Calculated properties

* neptunium diarsenide (space group #129): r2SCAN L* (CIELAB colour) 76, redness (a*) -3, yellowness (b*) 6, chroma C* 6
* Sr3Au4Zn2In2 (space group #164): r2SCAN incompressibility 50 GPa
* Sc2Au2Ga (space group P4/mbm): r2SCAN (remark: metallic, and in good metals electrons carry most of the heat) B/G ratio 2.92, vl 4.04 km s⁻¹, shear wave velocity 1.96 km s⁻¹, average speed of sound 2.20 km s⁻¹, Debye temp. 244 K, minimum lattice contribution to the thermal conductivity 0.61 W/mK
* CrFeRu2 (space group #123): r2SCAN mean Bader basin volume V_Bader of Cr 9.9 Å3, mean Bader basin volume V_Bader of Fe 10.9 Å3, mean Bader basin volume V_Bader of Ru 15.7 Å3
* Sr3InGa3 (space group C2/m): r2SCAN cell volume per atom 29 Å^3/atom
* LiBaCuAs2 (space group #119): r2SCAN asymmetry parameter of the electric field gradient at Cu 0.00, Cu NQCC (absolute value) 2.53 MHz, highest ν_NQR(Cu) 1.26 MHz, electric field gradient Vzz at As 28.2 ×10²¹ V/m², asymmetry parameter of the electric field gradient at As 0.66, As NQCC (absolute value) 212 MHz
* PdPt5Zn2 (space group Pbam): r2SCAN enthalpy of formation -0.4 eV atom⁻¹
* Hf3MnIr2 (space group P4/mmm): r2SCAN mean interband ε″ (800–2500 nm) 20
* YSe2 (space group P21/c): r2SCAN r²SCAN energy gap without spin-orbit interaction 0.29 eV
* CuAlSnS4 (space group Imma): r2SCAN electric field gradient Vzz at Cu 0.26 ×10²¹ V/m², asymmetry parameter of the electric field gradient at Cu 0.98, Cu NQCC (absolute value) 1.36 MHz, highest ν_NQR(Cu) 0.782 MHz, electric field gradient Vzz at Al 0.23 ×10²¹ V/m², asymmetry parameter of the electric field gradient at Al 0.73
* MnNi8 (space group #139): r2SCAN unscreened Drude plasma energy 5.91 eV, lowest-energy plasmon 11.77 eV, plasmonic quality factor −ε1/ε2 at 633 nm 0.23, solar-weighted absorptance of an optically thick sample 32 %, T_lum (film thickness 10 nm) 17 %, spectral width of the indefinite-permittivity range 0.00 eV
* Tl2BaCr2O8 (space group #166): r2SCAN second-order elastic constant C11 54.8 GPa, second-order elastic constant C12 42.5 GPa, second-order elastic constant C13 31.5 GPa, second-order elastic constant C33 66.8 GPa, second-order elastic constant C44 16.4 GPa, second-order elastic constant C14 0.7 GPa
* KGaH4 (space group Pnma): r²SCAN shifted to the HSE06 gap long-wavelength index of refraction 1.65, high-frequency dielectric constant ε∞ 2.73, refractive index at 589 nm 1.68, birefringence in the long-wavelength limit 0.005, birefringence Δn at 589 nm 0.006, Abbe no. 31
* Ca8Si11 (space group Imm2): r2SCAN mean interband ε″ (800–2500 nm) 18
* Zr2CoPdCu2In2 (space group #115): r2SCAN Co NQCC (absolute value) 2.76 MHz, highest ν_NQR(Co) 0.576 MHz, electric field gradient Vzz at Pd -0.72 ×10²¹ V/m², asymmetry parameter of the electric field gradient at Pd 0.79, Pd NQCC (absolute value) 11.5 MHz, highest ν_NQR(Pd) 3.15 MHz
* Ca2LaFe2GaO8 (space group Pm): r²SCAN+U calculated bandgap energy 2.4 eV
* LiGa(NH2)4 (space group P21/c): r²SCAN+rVV10 second-order elastic constant C11 38.2 GPa, second-order elastic constant C12 8.0 GPa, second-order elastic constant C13 6.7 GPa, second-order elastic constant C22 30.2 GPa, second-order elastic constant C23 10.0 GPa, second-order elastic constant C33 60.2 GPa
* Sr2Au2Zn3 (space group C2/m): r2SCAN reflectance at a wavelength of 450 nm 61 %, reflectance at a wavelength of 550 nm 61 %, reflectance at a wavelength of 633 nm 63 %, reflectance at a wavelength of 650 nm 63 %
* LiMn2F6 (space group C2): HSE06 calculated minimum direct band gap 2.69 eV
* Na2ZnBr4 (space group #62): HSE06 calculated bandgap energy 5.1 eV
* Ag6ZnF8 (space group #148): r2SCAN valence-band separation Ev1 − Ev2 0.00 eV
* Mn7Sb10O18Br8 (space group P-1): r²SCAN+U+rVV10 in-plane electron mass 1.5 m_0, DOS effective mass md* of the conduction band 3.6 m_0, electron effective density of states (Nc) at 300 K 1.7e+20 per cm³, CB1–CB2 separation within the CBM spin channel 0.01 eV, effective mass of holes 37 m_0, in-plane hole effective mass 33 m_0
* NaHgAuS2 (space group #49): r²SCAN+rVV10 Au–S nearest-neighbor distance 2.31 Å, Hg–S nearest-neighbor distance 2.61 Å, Na–S nearest-neighbor distance 2.84 Å
* Sc8FeAg2 (space group #12): r2SCAN density of states at the Fermi level 0.42 per eV per atom